Q: What does r²SCAN give for a (010)-oriented film of MoNbW<sub>2</sub> (slab thickness of about 9 Å, indexed in the ordered cell, Mo atoms nearest the surface replaced with Ta)?
A: The calculated band-gap energy is 0.00 eV.

Task: estimate the PBEsol+D3(BJ) result for AgBa<sub>5</sub> (P4/mmm, no. 123).
Answer: calculated band-gap energy 0.00 eV

Q: What does HSE06 give for TiSnS3Se (Imm2) (remark: doubtful)?
A: The calculated band-gap energy is 0.35 eV.

Task: estimate the PBEsol+DMFT result for the (10-10) surface of MgVN2 (R-3m) (6.7 Å film).
Answer: calculated band-gap energy 0.00 eV